Task: estimate the r²SCAN+rVV10 result for Au at an interstitial site in α-tin monoxide [P4/nmm, #129].
Answer: Bader charge on Au for defect charge state q = +1 -0.71 e